Calculated properties

crystal	system	theory	remark	greatest depth of the Xe (below the host's highest atom, negative above it) [Å]	greatest recoil energy of any of the slab's atoms [eV]
clean Si(100)-p(2×2) with buckled dimers	one impact of a neutral 25 eV Xe atom, incident along the normal, aimed at a point 0.1 Å from the highest Si atom, on a line that passes 0.10 Å from Si at the top and 1.82 Å from Si 1.4 Å below the top, slab at 0 K	RPBE molecular dynamics	not checked against measurements; one trajectory, not a mean	2.22	9.28